Relaxed structures from a DFT study of SiH3 adsorbed on Ni-terminated δ-Ni2Si(100) (axes b < a < c) precovered with 7.6 CH3 per nm²

They can include metastable forms and reference structures, such as a clean host or a free molecule. Learned potentials proposed many of the starting structures, and made any amorphous part.

A slab (C8H27Ni48Si25), relaxed in rev-vdW-DF2 with the first 32 atoms held:
108
Lattice="10.2355 0 0 -0.551 10.2207 0 0 0 22.5" pbc="T T F"
Ni 0.311 1.679 6
Ni 7.85 4.234 6
Ni 5.154 6.789 6
Ni 2.457 9.344 6
Ni 4.737 0.949 6.646
Ni 2.041 3.504 6.646
Ni 9.58 6.059 6.646
Ni 6.883 8.614 6.646
Si 9.008 0.055 6.872
Si 6.311 2.61 6.872
Si 3.615 5.165 6.872
Si 0.918 7.72 6.872
Si 2.542 1.332 7.232
Si -0.155 3.887 7.232
Si 7.384 6.443 7.232
Si 4.687 8.998 7.232
Ni 8.507 2.226 7.459
Ni 5.81 4.782 7.459
Ni 3.114 7.337 7.459
Ni 0.417 9.892 7.459
Ni 6.777 0.401 8.104
Ni 4.081 2.956 8.104
Ni 1.384 5.511 8.104
Ni 8.923 8.067 8.104
Ni 0.762 2.154 8.508
Ni 8.3 4.709 8.508
Ni 5.604 7.264 8.508
Ni 2.907 9.819 8.508
Ni 9.268 0.329 9.154
Ni 6.571 2.884 9.154
Ni 3.874 5.439 9.154
Ni 1.178 7.994 9.154
Si 4.984 1.202 9.341
Si 9.834 6.321 9.349
Si 7.127 8.881 9.332
Si 2.279 3.773 9.35
Si 8.76 2.494 9.769
Si 6.053 5.036 9.754
Si 3.361 7.589 9.779
Si 0.648 10.127 9.786
Ni 2.771 1.591 9.936
Ni 7.636 6.708 9.945
Ni 0.082 4.139 10.009
Ni 4.92 9.246 9.995
Ni 7.217 0.845 10.519
Ni 4.487 3.403 10.543
Ni 1.798 5.967 10.577
Ni 9.338 8.508 10.58
Ni 0.402 1.707 10.995
Ni 7.882 4.338 11.007
Ni 5.254 6.795 11.028
Ni 2.526 9.445 10.967
Ni 4.7 0.974 11.604
Ni 2.013 3.488 11.622
Ni 9.54 6.077 11.614
Ni 6.856 8.614 11.575
Si 6.289 2.591 11.914
Si 3.604 5.19 11.937
Si 8.961 0.016 12.049
Si 0.856 7.655 12.052
Ni 8.505 2.222 12.163
Ni 3.099 7.376 12.178
Si 2.568 1.348 12.328
Ni 5.784 4.74 12.345
Si 7.351 6.472 12.349
Ni 0.422 9.84 12.263
Si -0.144 3.94 12.391
Si 4.713 9.049 12.41
Ni 6.754 0.474 12.898
Ni 4.067 3.095 12.997
Ni 1.45 5.512 13.024
Ni 8.912 8.248 13.086
C 2.101 0.575 14.048
H 8.557 2.349 14
C 9.397 3.109 14.01
H 3.258 7.397 14.048
C 4.068 8.181 14.038
H 1.008 9.823 14.114
C 7.761 6.626 14.249
C 5.89 4.083 14.262
H 3.429 2.76 14.366
H 6.967 3.91 14.352
H 3.085 0.372 14.492
H -0.005 2.608 14.514
Si 2.573 4.23 14.485
H 4.944 7.688 14.482
H 7.916 5.587 14.561
H 8.703 7.126 14.585
H 9.672 0.218 14.703
H 1.56 1.297 14.672
H 5.422 3.209 14.742
H 9.021 3.919 14.652
H 3.702 8.973 14.704
C 6.411 0.517 14.818
H 5.579 4.976 14.819
H 6.936 7.067 14.826
H 0.899 7.203 14.812
C 8.988 9.353 14.757
C 0.981 6.11 14.901
H 5.391 0.864 15.043
H 0 5.686 15.149
H 8.016 9.148 15.226
H 7.134 1.224 15.259
H 6.009 9.746 15.268
H 1.648 3.487 15.401
H 3.532 4.958 15.376
H -0.44 8.929 15.377
H 1.644 5.93 15.764

A slab (C8H27Ni48Si25), relaxed in rev-vdW-DF2 with the first 32 atoms held:
108
Lattice="10.2355 0 0 -0.551 10.2207 0 0 0 22.5" pbc="T T F"
Ni 0.311 1.679 6
Ni 7.85 4.234 6
Ni 5.154 6.789 6
Ni 2.457 9.344 6
Ni 4.737 0.949 6.646
Ni 2.041 3.504 6.646
Ni 9.58 6.059 6.646
Ni 6.883 8.614 6.646
Si 9.008 0.055 6.872
Si 6.311 2.61 6.872
Si 3.615 5.165 6.872
Si 0.918 7.72 6.872
Si 2.542 1.332 7.232
Si -0.155 3.887 7.232
Si 7.384 6.443 7.232
Si 4.687 8.998 7.232
Ni 8.507 2.226 7.459
Ni 5.81 4.782 7.459
Ni 3.114 7.337 7.459
Ni 0.417 9.892 7.459
Ni 6.777 0.401 8.104
Ni 4.081 2.956 8.104
Ni 1.384 5.511 8.104
Ni 8.923 8.067 8.104
Ni 0.762 2.154 8.508
Ni 8.3 4.709 8.508
Ni 5.604 7.264 8.508
Ni 2.907 9.819 8.508
Ni 9.268 0.329 9.154
Ni 6.571 2.884 9.154
Ni 3.874 5.439 9.154
Ni 1.178 7.994 9.154
Si 4.982 1.204 9.321
Si 7.132 8.88 9.33
Si 2.277 3.775 9.365
Si 9.84 6.321 9.367
Si 6.057 5.046 9.737
Si 8.763 2.494 9.77
Si 3.351 7.579 9.787
Si 0.651 10.12 9.792
Ni 2.769 1.586 9.948
Ni 0.077 4.137 10.028
Ni 7.637 6.71 9.952
Ni 4.923 9.247 9.965
Ni 7.216 0.854 10.519
Ni 4.485 3.403 10.51
Ni 1.792 5.968 10.617
Ni 9.345 8.5 10.587
Ni 0.41 1.697 11.007
Ni 7.889 4.341 11.007
Ni 5.241 6.834 11.002
Ni 2.527 9.41 10.982
Ni 4.702 0.941 11.565
Ni 2.005 3.504 11.64
Ni 9.535 6.079 11.63
Ni 6.863 8.613 11.572
Si 6.284 2.594 11.944
Si 8.975 0.021 12.034
Si 3.568 5.126 12.022
Si 0.86 7.617 12.144
Ni 8.506 2.229 12.155
Ni 5.793 4.789 12.231
Ni 3.113 7.328 12.201
Ni 0.438 9.825 12.271
Si 2.567 1.365 12.359
Si -0.123 3.963 12.431
Si 7.35 6.464 12.391
Si 4.714 9.041 12.367
Ni 6.752 0.472 12.892
Ni 4.168 3.004 12.89
Ni 8.887 8.248 13.082
Ni 1.471 5.51 13.209
H 8.448 2.388 13.959
C 9.321 3.111 13.997
H 3.444 7.288 14.019
C 4.138 8.174 14
C 2.101 0.607 14.081
H 0.953 9.887 14.149
C 7.772 6.59 14.298
Si 5.377 4.184 14.39
H 5.064 7.782 14.443
H 3.073 0.364 14.534
H -0.125 2.582 14.541
H 4.267 2.968 14.527
H 1.864 3.276 14.565
H 8.929 3.929 14.617
H 7.92 5.538 14.578
H 8.71 7.088 14.639
H 1.173 7.908 14.556
H 9.574 0.245 14.68
H 1.583 1.35 14.701
H 3.683 8.92 14.663
C 8.917 9.376 14.738
C 6.38 0.5 14.805
C 1.727 4.328 14.814
C 1.216 6.828 14.751
H 6.945 7.018 14.882
H 5.357 0.839 15.018
H 6.521 3.61 15.17
H 0.285 6.523 15.246
H 7.947 9.151 15.199
H 7.091 1.214 15.252
H 2.643 4.694 15.292
H 4.794 5.254 15.266
H 5.985 9.728 15.251
H 2.057 6.653 15.434
H 9.731 8.971 15.36
H 0.879 4.458 15.497

A slab (C8H27Ni48Si25), relaxed in rev-vdW-DF2 with the first 32 atoms held:
108
Lattice="10.2355 0 0 -0.551 10.2207 0 0 0 22.5" pbc="T T F"
Ni 0.311 1.679 6
Ni 7.85 4.234 6
Ni 5.154 6.789 6
Ni 2.457 9.344 6
Ni 4.737 0.949 6.646
Ni 2.041 3.504 6.646
Ni 9.58 6.059 6.646
Ni 6.883 8.614 6.646
Si 9.008 0.055 6.872
Si 6.311 2.61 6.872
Si 3.615 5.165 6.872
Si 0.918 7.72 6.872
Si 2.542 1.332 7.232
Si -0.155 3.887 7.232
Si 7.384 6.443 7.232
Si 4.687 8.998 7.232
Ni 8.507 2.226 7.459
Ni 5.81 4.782 7.459
Ni 3.114 7.337 7.459
Ni 0.417 9.892 7.459
Ni 6.777 0.401 8.104
Ni 4.081 2.956 8.104
Ni 1.384 5.511 8.104
Ni 8.923 8.067 8.104
Ni 0.762 2.154 8.508
Ni 8.3 4.709 8.508
Ni 5.604 7.264 8.508
Ni 2.907 9.819 8.508
Ni 9.268 0.329 9.154
Ni 6.571 2.884 9.154
Ni 3.874 5.439 9.154
Ni 1.178 7.994 9.154
Si 4.981 1.204 9.337
Si 2.289 3.77 9.338
Si 7.144 8.865 9.338
Si 9.831 6.333 9.468
Si 8.757 2.494 9.747
Si 6.066 5.05 9.777
Si 3.297 7.588 9.782
Si 0.674 10.114 9.801
Ni 2.786 1.592 9.945
Ni 4.929 9.237 9.916
Ni 0.087 4.134 9.987
Ni 7.613 6.69 10.039
Ni 7.194 0.839 10.499
Ni 4.515 3.411 10.521
Ni 1.779 5.864 10.542
Ni 9.328 8.502 10.539
Ni 0.388 1.695 11.011
Ni 8.003 4.35 11.043
Ni 5.073 6.882 11.04
Ni 2.597 9.478 10.981
Ni 4.786 0.902 11.6
Ni 2.05 3.456 11.584
Ni 6.78 8.594 11.572
Ni 9.719 6.137 11.764
Si 9.022 0.023 11.941
Si 6.328 2.577 11.963
Si 3.581 5.175 11.991
Ni 5.807 4.764 12.148
Ni 2.807 7.402 12.146
Ni 8.546 2.236 12.207
Ni 0.467 9.716 12.209
Si 2.578 1.311 12.338
Si -0.117 3.893 12.422
Si 7.412 6.456 12.403
Si 4.652 8.966 12.438
Ni 6.903 0.453 12.873
Ni 4.158 2.9 12.884
Ni 8.77 8.166 12.934
Ni 1.632 5.43 13.114
Si 0.752 7.631 13.261
H 0.88 0.033 13.994
C 1.758 0.737 13.986
H 5.942 4.758 13.985
C 6.622 5.66 14.001
C -0.001 4.243 14.349
C 4.337 8.61 14.301
H 1.335 1.663 14.399
Si 8.036 1.706 14.373
H 6.918 0.514 14.521
H 6.067 6.443 14.53
H 3.812 7.662 14.482
H 9.189 4.426 14.632
H 7.473 5.324 14.609
H 3.949 5.465 14.575
H 2.51 0.319 14.664
H 0.542 5.138 14.729
C 2.866 5.354 14.697
H 3.746 9.435 14.724
C 4.322 2.404 14.761
C 8.216 8.175 14.816
H 5.3 8.579 14.832
H 4.723 1.394 14.913
H 0.39 3.374 14.896
H 7.128 8.256 14.905
H 2.668 4.352 15.095
H 9.161 1.168 15.206
H 7.415 2.796 15.193
H 5.018 3.132 15.209
C 0.971 7.932 15.161
H 3.343 2.486 15.256
H 8.664 9.081 15.251
H 2.515 6.116 15.4
H 8.562 7.288 15.364
H 2.027 8.063 15.426
H 0.421 8.817 15.496
H 0.578 7.072 15.724

A slab (C8H24Ni48Si24), relaxed in rev-vdW-DF2 with the first 32 atoms held:
104
Lattice="10.2355 0 0 -0.551 10.2207 0 0 0 22.5" pbc="T T F"
Ni 0.311 1.679 6
Ni 7.85 4.234 6
Ni 5.154 6.789 6
Ni 2.457 9.344 6
Ni 4.737 0.949 6.646
Ni 2.041 3.504 6.646
Ni 9.58 6.059 6.646
Ni 6.883 8.614 6.646
Si 9.008 0.055 6.872
Si 6.311 2.61 6.872
Si 3.615 5.165 6.872
Si 0.918 7.72 6.872
Si 2.542 1.332 7.232
Si -0.155 3.887 7.232
Si 7.384 6.443 7.232
Si 4.687 8.998 7.232
Ni 8.507 2.226 7.459
Ni 5.81 4.782 7.459
Ni 3.114 7.337 7.459
Ni 0.417 9.892 7.459
Ni 6.777 0.401 8.104
Ni 4.081 2.956 8.104
Ni 1.384 5.511 8.104
Ni 8.923 8.067 8.104
Ni 0.762 2.154 8.508
Ni 8.3 4.709 8.508
Ni 5.604 7.264 8.508
Ni 2.907 9.819 8.508
Ni 9.268 0.329 9.154
Ni 6.571 2.884 9.154
Ni 3.874 5.439 9.154
Ni 1.178 7.994 9.154
Si 4.991 1.201 9.325
Si 2.279 3.771 9.325
Si 9.833 6.311 9.325
Si 7.122 8.881 9.325
Si 8.759 2.493 9.78
Si 6.04 5.024 9.78
Si 3.366 7.603 9.78
Si 0.647 10.135 9.78
Ni 2.784 1.588 9.922
Ni 7.626 6.698 9.922
Ni 0.076 4.131 10.014
Ni 4.918 9.241 10.014
Ni 7.21 0.857 10.523
Ni 4.49 3.389 10.532
Ni 1.817 5.968 10.523
Ni 9.333 8.499 10.532
Ni 0.414 1.69 11.032
Ni 7.857 4.337 11.03
Ni 5.257 6.801 11.031
Ni 2.463 9.447 11.03
Ni 4.711 0.952 11.568
Ni 2.046 3.479 11.568
Ni 9.554 6.063 11.568
Ni 6.888 8.589 11.568
Si 8.964 0.023 12.011
Si 6.281 2.563 12.007
Si 3.571 5.133 12.009
Si 0.888 7.673 12.007
Ni 8.517 2.238 12.172
Ni 3.124 7.348 12.172
Si 2.549 1.34 12.352
Si -0.104 3.942 12.412
Ni 5.783 4.751 12.368
Si 7.391 6.451 12.352
Si 4.739 9.052 12.412
Ni 0.39 9.861 12.368
Ni 6.814 0.44 12.909
Ni 1.422 5.55 12.909
Ni 4.173 3.054 12.989
Ni 9.015 8.164 12.989
H 8.62 2.352 14.035
C 9.395 3.171 14.041
H 3.228 7.461 14.035
C 4.002 8.281 14.04
C 2.821 1.634 14.266
H 5.952 4.906 14.347
C 7.662 6.746 14.266
H 0.565 10.01 14.347
C 5.185 4.105 14.436
C -0.205 9.212 14.436
H 3.545 2.42 14.62
H 0.005 2.758 14.608
H 8.935 3.995 14.603
H 8.383 7.535 14.62
H 4.847 7.869 14.608
H 3.54 9.104 14.602
H 3.185 0.703 14.722
H 1.863 1.928 14.717
H 8.027 5.816 14.724
H 6.702 7.038 14.716
C 6.722 0.348 14.855
C 1.334 5.453 14.855
H 5.67 3.296 15.003
H 4.358 4.552 15.01
H 0.278 8.4 15.002
H 9.206 9.661 15.012
H 5.707 0.579 15.216
H 1.615 4.452 15.217
H 0.322 5.692 15.217
H 6.46 9.57 15.22
H 7.422 1.091 15.273
H 2.04 6.19 15.273
